First-principles data

Co₅Cu₃Al₂ (Pm, No. 6) by r2SCAN (remark: doubtful) => mixing energy relative to Cu₄Al and Co₄Al in the R3̄m structure 88.26 meV per atom
Hf₃ZrTiSe₁₀ (Cm, No. 8), two-dimensional crystal, 2 monolayers by r2SCAN+D3(BJ) => electron affinity 5.4 eV
Zr₆AlAs₂ (P6̄2m, No. 189), (101̄0) facet, 19.0 Å thin film by r2SCAN+D3(BJ) => electron work function 3.5 eV
Ba₃Au₄ (R3̄, No. 148) by rev-vdW-DF2 => density of states within about 0.4 eV of the Fermi energy 0.530 states/eV per atom
Sr₂AgGa (Amm2, No. 38), (010) facet, 6.8 Å thin film by r2SCAN => E_surf 0.7 J/m²
YSc₅S₆ (C2/m, No. 12), Nᵢ⁰ defect, supercell size: 36 atoms by r2SCAN => density of states within about 0.4 eV of the Fermi energy 0.467 states/eV per atom
WNi₂ (Immm, No. 71), (110) facet, 10.6 Å thin film by HSE06 => electron work function 5.1 eV
Ca₂Pd₆Sb₃ (P6̄2m, No. 189) by r2SCAN => cell parameter a 7.675 Å, c-axis length 4.522 Å, calculated density 7.803 g/cm3, avg. NN distance r_NN 2.700 Å, min. internuclear distance 2.590 Å
MoP (P3m1, No. 156), La_{Mo} defect, 1 out of 18 by r2SCAN+rVV10+SOC => density of states within about 0.4 eV of the Fermi energy 0.414 states/eV per atom
WFe2Ni (I-4m2), (100) surface, 5.4 Å film by SOGGA => magnetic moment 1.0 μB/atom
K₃CrO₈ (I4̄2m, No. 121), Oᵢ⁰ defect, 24-atom simulation cell, with respect to the elemental phases by r2SCAN => ΔE_f 1.3 eV
AgCu₄Al₃ (Pmma, No. 51), Pb_{Ag} defect, 1 out of 4 by BEEF-vdW (remark: doubtful: it includes the strain energy of another functional's geometry) => substitution energy E_sub 1.7 eV
Sn₃Ge₂Si (I4̄m2, No. 119), (100) facet, H-capped slab of thickness 6.5 Å by PBEsol => electron affinity 3.6 eV
At (Cmce, No. 64), two-dimensional crystal, 3 monolayers by HSE06+D3 => E_vac − E_VBM 6.1 eV
Ni₅SnAs₂, slab model of the (001) surface, around 11 Å in thickness, indices relative to the ordered structure's axes by PBEsol => calculated bandgap energy 0.0 eV
La₂Pd₂Pt₂AgGa₃ (I2₁2₁2₁, No. 24) by LDA => density of states within about 0.4 eV of the Fermi energy 0.581 states/eV per atom